Au8Al3 (R-3c): calculated and measured properties

Lattice constant c. Calculations give 42.26 Å with r²SCAN. In the lab it is 41.9 Å (hexagonal axes).

Lattice constant a. Calculations give 7.775 Å with r²SCAN. In the lab it is 7.71 Å (hexagonal axes).